Calculated properties

crystal	symmetry	system	method	remark	valence band maximum below the vacuum level [eV]	observed
theta-Al₂O₃	C2/m	(100)-oriented surface, slab thickness = 5.8 Å	PBE	-	7.0	-
Ag₂BrI	C2/m	(100)-oriented surface, slab thickness = 6.4 Å	PBE	doubtful: the cells may differ in a second way, such as a distortion that only some of them made, so their differences needn't come from the stated change	5.8	-
tetradymite-type Sb2SeTe2	R-3m	sheet, 1 layer	LDA	-	5.1	-
I-Cu₂WS₄	-	2D slab, 1L nanosheet	PBE	-	5.7	-
B1 KF	-	(001)-oriented surface, slab thickness = 5.3 Å	r2SCAN	-	6.3	KF (Fm-3m): ionisation energy 10.44 eV (photoelectric threshold)
MgCdF₄	Cmmm	(100)-oriented surface, slab thickness = 13.9 Å	HSE06@PBE	-	9.9	-
2H-SiGe	-	(112̄0)-oriented surface, slab thickness 5.8 Å, H-passivated	PBEsol	-	5.1	-
CuGaSSe	Cc	(010)-oriented surface, slab thickness = 11.5 Å	PBE	-	5.2	-